amorphous Ta50Ti42Zr8 oxide
functional: r2SCAN+rVV10
remark: a learned potential made the glass
mass per unit volume: 6.074 g cm⁻³
modulus of elasticity: 103 GPa
average cation coordination number: 5.69
average nearest-neighbor bond length: 1.968 Å
formation energy: -3.17 eV per atom

a-Si–K–B–O (22.7 at.% Si, 9.4 at.% K, 7.1 at.% B and 60.8 at.% O)
functional: r2SCAN
remark: a learned potential made the glass
static k value: 5.07

a-Ca–B–Si–O (16.3 at.% Ca, 12.2 at.% B, 12.2 at.% Si and 59.2 at.% O)
functional: r2SCAN+rVV10
remark: a learned potential made the glass
mass per unit volume: 2.645 g cm⁻³
modulus of elasticity: 62.8 GPa
average cation coordination number: 4.59
average nearest-neighbor bond length: 1.983 Å
formation energy: -3.04 eV per atom

a-Ti–Nb–Bi–O (13.9 at.% Ti, 10.6 at.% Nb, 8.6 at.% Bi and 67 at.% O)
functional: r2SCAN+rVV10
remark: a learned potential made the glass
mass per unit volume: 5.617 g cm⁻³
modulus of elasticity: 90.0 GPa
average cation coordination number: 5.85
average nearest-neighbor bond length: 2.069 Å
formation energy: -2.73 eV per atom

a-Ti–Bi–Ba–O (19.7 at.% Ti, 14.6 at.% Bi, 2.2 at.% Ba and 63.5 at.% O)
functional: r2SCAN+rVV10
remark: a learned potential made the glass
mass per unit volume: 6.252 g cm⁻³
modulus of elasticity: 75.8 GPa
average cation coordination number: 5.75
average nearest-neighbor bond length: 2.177 Å
formation energy: -2.61 eV per atom

a-Si–Al–Y–Zr–O–N (20.6 at.% Si, 7.4 at.% Al, 7 at.% Y, 3.9 at.% Zr, 42.8 at.% O and 18.4 at.% N)
functional: r2SCAN with HSE06's shift
remark: a learned potential made the glass
computed Tauc gap: 4.07 eV
refractive index (633 nm): 1.902

a-Ta–Nb–Y–O (17.6 at.% Ta, 8.8 at.% Nb, 2.9 at.% Y and 70.6 at.% O)
functional: r2SCAN+rVV10
remark: a learned potential made the glass
mass per unit volume: 6.283 g cm⁻³
modulus of elasticity: 76.2 GPa
average cation coordination number: 5.71
average nearest-neighbor bond length: 2.001 Å
formation energy: -3.04 eV per atom

a-Si–B–Al–O (20.8 at.% Si, 7.9 at.% B, 7.2 at.% Al and 64.2 at.% O)
functional: r2SCAN
remark: a learned potential made the glass
static k value: 4.09

a-AsSbTe (atomic ratio As:Sb:Te = 20:41:39)
functional: r2SCAN+rVV10
remark: a learned potential made the glass
mass per unit volume: 5.823 g cm⁻³
modulus of elasticity: 22.8 GPa
mean coordination number ⟨r⟩: 2.77
average nearest-neighbor bond length: 2.806 Å
formation energy: 0.0535 eV per atom

a-Al–La–Si–Ta–O (18.3 at.% Al, 6.6 at.% La, 6.6 at.% Si, 5.1 at.% Ta and 63.4 at.% O)
functional: HSE06
remark: a learned potential made the glass
computed energy gap including band tails: 5.34 eV

a-SiN:H (49 at.% Si, 18 at.% N and 33 at.% H, 2.027 g/cm3)
functional: r2SCAN with HSE06's shift
remark: a learned potential made the glass; this method failed a lab check: refractive index
refractive index (633 nm): 2.877

a-Zn–Ge–W–Ga–O (18.7 at.% Zn, 9 at.% Ge, 7.5 at.% W, 2.2 at.% Ga and 62.5 at.% O)
functional: r2SCAN
remark: a learned potential made the glass
static k value: 10.6

a-Si–Y–Zr–O (17.9 at.% Si, 14.3 at.% Y, 3.6 at.% Zr and 64.3 at.% O)
functional: r2SCAN
remark: a learned potential made the glass
static k value: 10.5

a-SbTeSe (atomic ratio Sb:Te:Se = 41:9:50)
functional: r2SCAN+rVV10
remark: a learned potential made the glass
mass per unit volume: 5.334 g cm⁻³
modulus of elasticity: 19.7 GPa
mean coordination number ⟨r⟩: 2.57
average nearest-neighbor bond length: 2.687 Å
formation energy: -0.163 eV per atom

a-SiCN:H (25 at.% Si, 8 at.% C, 27 at.% N and 40 at.% H, 2.285 g/cm3)
functional: r2SCAN
remark: a learned potential made the glass
static k value: 6.25

a-SiB$_{10.2}$C$_{5.8}$N$_{3}$ (2.797 g/cm3)
functional: r2SCAN+rVV10
remark: a learned potential made the glass
modulus of elasticity: 363 GPa
average nearest-neighbor bond length: 1.624 Å
formation energy: -0.0893 eV per atom
hydrostatic stress (compression positive): 11 GPa

amorphous Si62B38 oxynitride with 20% N
functional: r2SCAN+rVV10
remark: a learned potential made the glass
mass per unit volume: 2.210 g cm⁻³
modulus of elasticity: 69.2 GPa
average cation coordination number: 3.57
average nearest-neighbor bond length: 1.571 Å
formation energy: -2.36 eV per atom

amorphous Fe82B10C8
functional: r2SCAN
remark: a learned potential made the glass
mass per unit volume: 7.396 g cm⁻³
mean coordination number ⟨r⟩: 12.1
average nearest-neighbor bond length: 2.494 Å
formation energy: 0.114 eV per atom

amorphous Hf90Lu10 oxynitride with 50% N
functional: r2SCAN
remark: a learned potential made the glass
static k value: 25.3

a-Bi–Pb–O (27.6 at.% Bi, 15.5 at.% Pb and 56.9 at.% O)
functional: r2SCAN with HSE06's shift
remark: a learned potential made the glass
computed Tauc gap: 2.94 eV
refractive index (633 nm): 2.382

amorphous W50B27Ta15Si8
functional: r2SCAN
remark: a learned potential made the glass
mass per unit volume: 15.19 g cm⁻³
mean coordination number ⟨r⟩: 11.5
average nearest-neighbor bond length: 2.682 Å
formation energy: 0.00305 eV per atom

amorphous P9Se66Te25
functional: r2SCAN+rVV10
remark: a learned potential made the glass
mass per unit volume: 4.566 g cm⁻³
modulus of elasticity: 14.8 GPa
mean coordination number ⟨r⟩: 2.17
average nearest-neighbor bond length: 2.466 Å
formation energy: 0.0824 eV per atom

a-SiB$_{6}$C$_{9.667}$ (3.066 g/cm3)
functional: r2SCAN with HSE06's shift
remark: a learned potential made the glass; this method failed a lab check: refractive index
refractive index (633 nm): 3.144

amorphous Si65Y27Al8 oxide
functional: r2SCAN with HSE06's shift
remark: a learned potential made the glass
computed Tauc gap: 6.63 eV
refractive index (633 nm): 1.629

a-Ga–Si–O (27.3 at.% Ga, 10.6 at.% Si and 62.1 at.% O)
functional: r2SCAN+rVV10
remark: a learned potential made the glass
mass per unit volume: 4.228 g cm⁻³
modulus of elasticity: 90.1 GPa
average cation coordination number: 4.35
average nearest-neighbor bond length: 1.822 Å
formation energy: -2.26 eV per atom

a-GaSiSbS (atomic ratio Ga:Si:Sb:S = 10:11.5:24:54.5)
functional: r2SCAN+D3
remark: a learned potential made the glass
formation energy: -0.435 eV per atom

amorphous Sb25Ge11Te39Se25
functional: r2SCAN+rVV10
remark: a learned potential made the glass
mass per unit volume: 5.405 g cm⁻³
modulus of elasticity: 20.0 GPa
mean coordination number ⟨r⟩: 2.63
average nearest-neighbor bond length: 2.711 Å
formation energy: -0.0631 eV per atom

Co$_{7}$B$_{3}$ amorphous alloy
functional: r2SCAN
remark: a learned potential made the glass
mass per unit volume: 8.079 g cm⁻³
mean coordination number ⟨r⟩: 12.0
average nearest-neighbor bond length: 2.349 Å
formation energy: -0.00995 eV per atom

amorphous C40Si40N20 at 2.965 g/cm³
functional: r2SCAN with HSE06's shift
remark: a learned potential made the glass; this method failed a lab check: refractive index
refractive index (633 nm): 2.773

amorphous C90B5Si5 at 3.424 g/cm³
functional: r2SCAN+rVV10
remark: a learned potential made the glass
modulus of elasticity: 794 GPa
mean coordination number ⟨r⟩: 3.97
average nearest-neighbor bond length: 1.574 Å
formation energy: 0.598 eV per atom
hydrostatic stress (compression positive): 24 GPa

a-GeTeSe (atomic ratio Ge:Te:Se = 36:27:37)
functional: r2SCAN
remark: a learned potential made the glass
static k value: 15.9

amorphous Si61Bi39 oxide
functional: r2SCAN+rVV10
remark: a learned potential made the glass
mass per unit volume: 4.986 g cm⁻³
modulus of elasticity: 51.1 GPa
average cation coordination number: 4.25
average nearest-neighbor bond length: 1.873 Å
formation energy: -2.40 eV per atom